Q: What does r²SCAN give for monoclinic Ca2 S3 Y1 [C2/m, No. 12]?
A: The formation energy is -2.4 eV per atom.

Task: estimate the r2SCAN, from the optical spectrum result for hexagonal Li2 Sb1 [P-62m, No. 189].
Answer: plasma energy of the free electrons 5.01 eV

Task: estimate the r²SCAN result for monoclinic Nb5 Pb1 Se8 [C2/m, No. 12].
Answer: share of sunlight that a flat surface absorbs 53 %, transmittance of daylight through a film 200 nm thick 0.0 %, ratio of the second-greatest to the greatest of the three principal plasma energies 0.54, reflectance at 555 nm 44 %, plasmonic quality −ε1/ε2 at 555 nm 0.00 and contrast of the reflectance between polarisations at 555 nm 18 points

Q: What does optB86b-vdW give for KNbOBr4 [C2]?
A: The volume is 27 Å³ per atom.

Task: estimate the r²SCAN result for trigonal Li2TiF6 (lithium hexafluorotitanate) [P-31m, No. 162].
Answer: density 3.23 g/cm³ and cohesive energy 4.96 eV/atom

Q: What does r2SCAN, of the electrons alone, at long wavelengths give for perovskite ThTaN3?
A: The refractive index is 4.070 and the birefringence is 0.000.

Q: What does r²SCAN give for hexagonal Au1 Pb1 Sb1 [P63mc, No. 186]?
A: The resistivity at 300 K is 63 μΩ cm.

Task: estimate the r²SCAN result for hexagonal Ni1 P2 Ta1 [P63/mmc, No. 194].
Answer: net magnetic moment 0.0 μB per atom

Q: What does HSE06 give for monoclinic B3 K1 Na2 O6 [P21/c, No. 14]?
A: The calculated band gap is 6.1 eV.

Task: estimate the r²SCAN result for orthorhombic Ba2 Bi1 O6 V1 [Cmc21, No. 36].
Answer: formation energy -2.6 eV per atom

Q: What does r²SCAN give for monoclinic Cd1 Li1 O2 Rb1 [C2/m, No. 12]?
A: The net magnetic moment is 0.0 μB per atom.

Q: What does r2SCAN+rVV10 give for LiHgBS3 [Cc]?
A: The calculated band gap is 2.9 eV.

Q: What does PBEsol give for rhombohedral Cd1 Ni3 S2 Tl1 [R-3m, No. 166]?
A: The density is 8.22 g/cm³ and the states at Fermi level is 0.56 per eV per atom.

Q: What does HSE06 give for K2Sn2Si2O7 [P-3m1]?
A: The calculated least direct gap is 4.01 eV.

Q: What does HSE06+D3 give for rhombohedral gallium(III) fluoride?
A: The calculated band gap is 7.7 eV.
When it is measured, the band gap is 9.8 eV.

Task: estimate the r2SCAN+rVV10 result for delafossite AgInO2 [R-3m].
Answer: calculated Kane energy of the transition across the least direct gap 0.00 eV